Computed values

Q: What does r2SCAN, quasi-harmonic to first order give for AlB2-type ZrB2 (P6/mmm)?
A: The mean linear thermal expansion at 300 K by r2SCAN is 5.1 10⁻⁶/K, the mean linear thermal expansion from 300 to 1000 K by r2SCAN is 6.8 10⁻⁶/K and the mean Grüneisen parameter at 300 K by r2SCAN is 1.38.
Experiment gives ZrB2 (P6/mmm) a linear thermal expansion coefficient of 6 10⁻⁶/K (298 to 1273 K, approximate).

Q: What does derived from perturbation theory for the dielectric response (r2SCAN) give for NiK2As2 (Cmcm)?
A: The largest principal refractive index is 3.26 and the mean Born charge of Ni is -0.23 e.

Q: What does DFT-r2SCAN give for MoInBiO6 (Pca2_1)?
A: The static dielectric constant is 25.6.

Task: estimate the DFT-r2SCAN result for RbSb3O4I2 (P1).
Answer: density 5.01 g/cm³ and cohesive energy 3.48 eV/atom

Task: estimate the derived from r2SCAN and from Eliashberg theory (on PBEsol's linear response) result for SnOsZrLi (F-43m).
Answer: thermodynamic critical field at 0 K 73 mT

Q: What does phonons alone in r2SCAN, at 300 K give for Zr2B2S (P-6m2)?
A: The mean free path of electrons at 300 K is 23.6 nm.

Task: estimate the r2SCAN+D4 result for SbOI (P4/nmm).
Answer: volume 23.4 Å³ per atom

Q: What does DFT-r2SCAN give for Au5Y (F-43m) (no spin)?
A: The formation energy is -0.47 eV per atom.